Simulation summary

We ran LAK on r²SCAN geometries on an O atom (bonded to 1 In, 1 Ga and 2 Zn at 1.84 to 2.42 Å) in a-InGaZnO4 (sample 8, generated by quenching, no defect introduced) (remark: such values missed their lab check; a learned potential made the glass) and found that its quadrupole coupling C_Q of ¹⁷O is 3.50 MHz.